Calculated properties

Ni/Si-terminated NiSi(111) with F in a subsurface interstitial position, axes b < a < c, the most weakly bound atom of an adsorbed layer of 10.4 F atoms/nm² (8 per cell), with the others left on the surface, most stable site 2.15 to 4.3 Å deep; RPBE on rescaled rev-vdW-DF2 geometries (remark: the same calculation in rev-vdW-DF2 missed its lab check on pure metals; a host atom moved far off its site; reference state: metastable, as a structure with a displaced host atom lies lower); energy relative to the adsorbed state F* 2.56 eV